First-principles data

DD-PBE0 on HSE06 geometries run on monoclinic hafnium oxide, F–S complex (F_{O}–S_{O}), charge 0, spin 1/2, on the O site with 3 Hf at a mean 2.08 Å and the O site with 3 Hf at a mean 2.08 Å, about C1 symmetry, nucleus: Hf with 7 O at 2.05 to 2.26 Å, 3.17 Å from the atom with the most spin (remark: hardly checked against measurements for such a metal; this charge is never the stable one; the orbital term is left out, and may be large; the isotropic part lacks core polarization) finished: isotropic ¹⁷⁷Hf hyperfine coupling a = -18.6 MHz, axial ¹⁷⁷Hf hyperfine coupling b (A∥ = a + 2b) = 4.86 MHz